Computed values

ωB97X-D3(BJ) gives the gas-phase reaction Ta(OH)F<sub>4</sub> + H<sub>2</sub>O → Ta(OH)<sub>2</sub>F<sub>3</sub> + HF a Ta–F interatomic distance for the bond that reacts in the first reactant of 1.86 Å, a MBO(Ta–F) for the reacting bond in the first reactant of 1.05, a Hirshfeld partial charge on the Ta atom of the first reactant of 1.00 e, a separation between the H and O atoms of the second reactant's reacting bond of 0.96 Å and a BO_Mayer(H–O) of the reacting bond in reactant 2 of 1.00.